formula, space group, theory, conduction-band effective mass [mₑ]
WCrLa3O6S3, P6_3/m, r²SCAN, 9.40
cesium europium iodide Cs2EuI4, I4/mmm, r2SCAN+rVV10, 0.50
CsSb4O6I, P6/mmm, r2SCAN+rVV10, 0.66
mercury tin iodide HgSn2I4, R-3m, r2SCAN+rVV10, 0.34
C10H7N3O5Zn, Cc, r2SCAN+rVV10, 4.80
FeCuIO6, Pc, r²SCAN, 12.00
potassium scandium tin bromide KScSn2Br8, P2/m, r2SCAN+rVV10, 1.00
SrVP2O8, P-1, r2SCAN+U, 45.00
Ba6Ge2O, P2_1/c, r²SCAN, 0.73
BiInS2, R3m, r2SCAN+rVV10, 0.37
Cu2Gd2O2TeSe, P4mm, r²SCAN, 0.38
rubidium calcium iodide Rb6CaI8, R-3, r2SCAN+rVV10, 0.37
potassium sodium chromium oxide KNa2CrO4, I222, r2SCAN+U, 4.60
magnesium iron fluoride MgFeF4, P-1, r2SCAN+U, 28.00
C27H33N3O5, P1, r2SCAN+rVV10, 3.50
Zn2P2S6, P-1, r2SCAN+rVV10, 0.87
scandium titanium vanadium oxide ScTi2VO6, P1, r2SCAN+U, 6.10
CsLu2F7, Cmmm, r²SCAN, 0.54
Nd(SO4)(OH), P21/c, r²SCAN, 2.40
Ba-Sc-Bi compound Ba3ScBi3, Cmce, r2SCAN+rVV10, 2.20
potassium uranium titanium nitride K2UTiN4, P2/m, r²SCAN, 1.60
MgFeAl6Si2O12(BO3)2, Pmc21, r2SCAN+U, 1.00
sodium indium aluminum sulfide Na4In3AlS8, R-3m, r²SCAN, 0.43
rubidium lithium niobium sulfide Rb2LiNbS4, Fddd, r2SCAN+rVV10, 1.70